Computed values

Crystal	System	Method	Remark	Adsorption energy before reaction (negative if bound) [eV]
amorphous SiO2 with 4.1 Si-CH3 per nm²	etch step (*O)3Si(CH3) + HCl(g) → (*O)3SiCl + CH4(g) (HCl replacing CH3), at the Si that starts bonded to O at 1.61, O at 1.64, O at 1.66 and C at 1.84 Å, whose 1.84 Å bond breaks, 1.45 nm² cell	HSE06-D3(BJ)//r2SCAN+rVV10 with a ωB97M-V cluster correction	not checked against measurements; one patch of a glass that a learned potential made; one site of one small amorphous model	-0.37